Computed values

Mo2CrWZr2 [C2/m]
functional: PBEsol
E_f: -0.09 eV/atom

Zn2IrTi [F-43m], (110) facet, 10.8 Å film
functional: optB88-vdW
remark: doubtful: the cell's symmetry or starting geometry may have kept it from a lower structure
density of states within about 0.2 eV of the Fermi energy: 0.757 states/eV per atom

Al5Ir6Zr [Cmmm], (010) facet, 18.8 Å film
functional: r2SCAN
workfunction: 5.07 eV

Sb3Se4, nanosheet
functional: PBEsol
remark: doubtful
density of states within about 0.4 eV of the Fermi energy: 0.372 states/eV per atom

ScLu3Ge4 [Cm]
functional: PBEsol
V/N: 20.0 Å³/atom

LaSn [Cmcm], (001) surface, 6.6 Å film
functional: r2SCAN+SOC
density of states within about 0.2 eV of the Fermi energy: 1.164 states/eV per atom

NiGe [P6/mmm]
functional: WC
density of states within about 0.2 eV of the Fermi energy: 0.647 states/eV per atom

InTlRb2I4 [P2/m], point defect Se_{I} (next to 2 In, 3 Rb and 1 Tl), 1 in 16
functional: r2SCAN+rVV10
M_tot per cell: 1 μB
maximum local spin moment: 0.226 μB

VNb5 [C2/m]
functional: PBEsol
density of states within about 0.4 eV of the Fermi energy: 1.436 states/eV per atom

Ga2SeS, point defect As_{S} in a sheet, 1 in 8
functional: HSE06
remark: doubtful
VBM depth below vacuum: 6.17 eV

TaSr2O4 [I4/mmm], (100) facet, 10.0 Å film
functional: r2SCAN
nearest-neighbor distance averaged over all atoms: 2.131 Å
height difference between the highest and lowest nuclei in the film: 8.052 Å
shortest interatomic distance d_min: 1.968 Å

copper(II) tantalate [Imm2], (100) facet, 8.5 Å film
functional: PBEsol
surface energy σ: 1.03 J m⁻²

IrLaGe [P213]
functional: MS-PBEl
density of states within about 0.4 eV of the Fermi energy: 0.393 states/eV per atom

Hg2Cu4Si2S4Te3Se [P1]
functional: r2SCAN
conduction-band effective mass: 0.11 mₑ

AlAgSiO4 [I-4], point defect Ge_{Al}, 1 in 5
functional: r2SCAN
theoretical largest eigenvalue gap in the neighborhood of the Fermi level: 2.460 eV
theoretical E_LUMO − E_HOMO: 0.000 eV

Ru6Mn3Cr2Nb [C2/m]
functional: LDA
magnetic moment: 1.09 μ_B/atom

Cs2GeCl5Br [I4mm], (100) surface, 14.7 Å film
functional: MS1
electron affinity χ: 4.41 eV

CoRhP [P4/nmm]
functional: r2SCAN
density of states within about 0.2 eV of the Fermi energy: 0.738 states/eV per atom

Pd3K2Te4 [Fmmm], (110) facet, 11.4 Å film
functional: PBEsol
surface energy σ: 0.60 J m⁻²

Tl3K2RbI6 [C2/m]
functional: PET-OMAD-S (machine-learned potential)
polycrystalline shear wave velocity: 1.065 km s⁻¹
Debye temperature ΘD from the average sound velocity: 101.6 K

La2BiO5 [C2], neutral La vacancy (site 3 of 4), 32-atom cell
functional: r2SCAN
M_tot per cell: 1 μB
maximum local spin moment: 0.515 μB

Pd3IrAs8 [R-3]
functional: PET-MAD-S 1.6 (machine-learned potential)
bulk modulus B: 123 GPa

GaIn2Sc2N5 [R3m]
functional: PET-OMat-S+D3(BJ) (machine-learned potential)
Hill shear modulus: 106.3 GPa
E_VRH: 268.9 GPa
C11: 356.6 GPa
C12: 128.0 GPa
C13: 94.07 GPa
C33: 371.6 GPa

Ag2Ca [Imma], point defect Y_{Ca}, 1 in 8
functional: PBEsol
substitution energy: 0.04 eV